First-principles data

[r2SCAN+rVV10] Sc single atom on freestanding graphene with a V6 hole (one C6 ring removed) edged by 6 substitutional N atoms, where it lands (remark: the spin state depends on the k-mesh): Hirshfeld magnetic moment of Sc = 0.39 μ_B, M_tot = 0.97 μ_B